crystal & symmetry & system & theory & remark & result \\
\hline
InAlS$_3$ & P6$_3$/mmc & neutral vacant In site (Vac$_\text{In}$), 30 atoms per supercell & HSE03 & doubtful & total magnetization of the cell 0.500 μ_B; largest on-site spin moment 0.065 μ_B \\
TiSnSe$_4$ & P$\bar{3}$m1 & neutral vacant Se site (Vac$_\text{Se}$) (next to 3 Ti), 24 atoms per supercell & LDA & - & density of states N(E) averaged over approximately E$_F$ ± 0.4 eV 0.402 states/eV per atom \\